Computed values

trigonal ordered Al0.5Ga0.5P in P3m1, No. 156, V_Ga^0 (site 2 of 2), 32-atom cell, from the pure elements; MACE-MPA-0 (machine-learned potential); E_f: 3.12 eV